Computed values

[r²SCAN] Na2Pt2B (P4/mbm): energy above the lowest-energy combination of other phases = -68 meV atom⁻¹, density of states at the Fermi energy = 0.15 per eV per atom
[r²SCAN] monoclinic Ba₄Sr₄Y₄Al₃SiO₁₇N₂F (Cm, #8): energy above the lowest-energy combination of other phases = 50 meV atom⁻¹
[r²SCAN+rVV10] HgCd3 (P-3m1) (remark: with spin-orbit coupling): energy above the lowest-energy combination of other phases = 40 meV atom⁻¹
[HSE06] CaBi2O6 (P-31m) (remark: with spin-orbit coupling): energy above the lowest-energy combination of other phases = 53 meV atom⁻¹
[r²SCAN] trigonal LiHf₂ZrRu₂Ir₃Al₂Si (P3m1, #156): energy above the lowest-energy combination of other phases = 43 meV atom⁻¹
[r²SCAN] orthorhombic Sc-Hf-Ti-Ir compound Sc₂HfTiIr₄ (Immm, #71): energy above the lowest-energy combination of other phases = 54 meV atom⁻¹
[r²SCAN] Mn15FeV4N20 (P4/m): energy above the lowest-energy combination of other phases = 49 meV atom⁻¹, density of states at the Fermi energy = 0.48 per eV per atom
[r²SCAN] triclinic MgMo₉Zn₇Al₁₈Ge (P1, #1): energy above the lowest-energy combination of other phases = 33 meV atom⁻¹, density of states at the Fermi energy = 0.16 per eV per atom